Computed values

Formula; Space group; Theory; Result
Ti2Ir3Al; P-3m1; r²SCAN; V/N 14.6 Å³/atom
GdIn31O48; P2; r²SCAN; V/N 13.2 Å³/atom
monoclinic Hf3Zr2Ti2N8; C2/m; r²SCAN; incompressibility 250 GPa
cubic Lu3AsS3; Pm-3m; r2SCAN+rVV10; heat of formation -2.03 eV/atom
orthorhombic Sr5Mg24Ge18; Cmmm; DFT-LDA; incompressibility 54 GPa
(211) FeB-type MnB surface; Pnma; r²SCAN; vacuum work function 4.54 eV
trigonal ReIrAl3; P3m1; r²SCAN; magnetic moment per atom 0.00 μB/atom
monoclinic CuAgAl; P2/m; r²SCAN; "modulus of rigidity (G) 36 GPa; tensile modulus 98 GPa"